Computed values

a mean-field microkinetic model on rev-vdW-DF2 (worse than guessing on published processes) gives thermal ALD of Rh on Rh(111) from [RhCl(CO)2]2, then chd (doses: 10 Pa for 2 s then 100 Pa for 10 s, with 5 s purges, chd: 1,3-cyclohexadiene) (remark: this model missed its lab check; the model has no sink for the precursor's carbon, so any that stays limits growth; unlimited, CVD-like growth from an endless supply of gas, with solid C favoured) a net Rh atom uptake per ALD cycle at 300 °C of 0.17 atoms/nm².